Q: What does DFT (r2SCAN) give for orthorhombic ordered Sr0.5Ca1.5CoAgN in Fmmm?
A: The theoretical band-gap energy is 0.00 eV.